Computed values

formula	symmetry	theory	remark	bulk modulus [GPa]	experiment
trigonal SrRuOsO6	P312	PBEsol	doubtful	100	-
rhombohedral ordered Hf0.5Zr0.5As0.5P0.5	R3m	PET-OMat-S (machine-learned potential)	-	130	-
cubic La2CrGa6	Fm-3m	PBEsol	not the ground state	78	-
cubic Cs2AgPbCl6	Fm-3m	r2SCAN	-	31	-
tetragonal ZrMo2Ga4	I4/mmm	PET-OMat-S (machine-learned potential)	-	143	-
monoclinic SrCaPtLi	Cm	PET-OMat-S (machine-learned potential)	-	21	-
tetragonal AuCu3Al2	I41/amd	EAM (force field)	-	110	-
monoclinic ordered Mg0.25Cd0.25Zn0.5Te0.25Se0.75	Pm	PET-OMat-S+D3(BJ) (machine-learned potential)	-	50	-
hexagonal ordered Ta0.6Nb0.4N	P-6m2	PET-MAD-S 1.6 (machine-learned potential)	-	275	-
monoclinic Sc4SbTeS2	P2/m	PET-MAD-S 1.6 (machine-learned potential)	-	80	-
tetragonal ordered In0.8Ga0.2P	I-4m2	PBEsol	-	70	-
trigonal BaYPt2P2	P-3m1	PBEsol	-	108	-
monoclinic CoVO4	C2/m	PBEsol	-	195	-
CrGeO4	I41md	MACE-MPA-0 (machine-learned potential)	-	187	-
cubic CaCu3Si4O12	Im-3	B3LYP	-	261	-
rhombohedral Pd2Ni5	R-3m	MACE-MPA-0 (machine-learned potential)	-	195	-
monoclinic Pt3Cu7	C2/m	MEAM (force field)	-	165	-
SrPt2Ge	P63/mmc	MACE-MPA-0 (machine-learned potential)	-	80	-
monoclinic Ta2NbCo2Mo4	C2/m	MACE-MPA-0 (machine-learned potential)	-	216	-
monoclinic ordered Cd0.4Hg0.6Se0.4Te0.1S0.5	Pm	Stillinger-Weber (force field)	-	58	-
3R-WSe2	R3m	r2SCAN+D3(BJ)	-	53	WSe2 (P63/mmc): bulk modulus = 72 GPa
trigonal Nb2W2CN3	P3m1	PBEsol	-	369	-
tetragonal Ti3RuPd4	P4/mmm	PBEsol	-	197	-
monoclinic Al3PAs2	C2/m	PBEsol	-	95	-